formula	space group	case	method	remark	result
AlB2-type niobium diboride	P6/mmm, #191	-	r²SCAN+D3(BJ)	-	electronic density of states near the Fermi level (within about 0.4 eV) 0.310 states/eV per atom
germanium telluride	C2/m, #12	-	r²SCAN+D3(BJ)	-	electronic density of states near the Fermi level (within about 0.4 eV) 0.221 states/eV per atom
Ge2Ni2Yb	I4/mmm, #139	neutral B in an interstitial position, 25-site supercell	PBEsol	doubtful: the average over energy may be far from the value at the Fermi level itself, and can even change the other way	electronic density of states near the Fermi level (within about 0.4 eV) 2.424 states/eV per atom
NbSe6Zr2	-	substitutional As on the Se site (next to 1 Nb and 2 Zr) in a sheet, substitution level 1/18	HSEsol	doubtful	electronic density of states near the Fermi level (within about 0.4 eV) 0.274 states/eV per atom
Bi3IrO7	Cmcm, #63	-	BEEF-vdW	-	electronic density of states near the Fermi level (within about 0.4 eV) 0.379 states/eV per atom
L12 Co3Ta	Pm-3m, #221	substitutional Cu on the Ta site, substitution level 1/8	r2SCAN	-	electronic density of states near the Fermi level (within about 0.4 eV) 0.679 states/eV per atom; spin polarization P close to the Fermi level -82.43 %; total spin magnetic moment of the cell 18.3 Bohr magnetons; maximum atom-resolved spin moment 1.231 Bohr magnetons
AlCoHf3InZr3	P-6, #174	-	PBEsol	-	electronic density of states near the Fermi level (within about 0.4 eV) 1.005 states/eV per atom; enthalpy of mixing ΔH_mix from the P-62m end members Hf3Zr3CoIn2 and Hf3Zr3CoAl2 0.154 meV/atom
Cu3Pd3Pt	R-3, #148	neutral Pd vacancy, 28-site supercell	r2SCAN	-	electronic density of states near the Fermi level (within about 0.4 eV) 0.852 states/eV per atom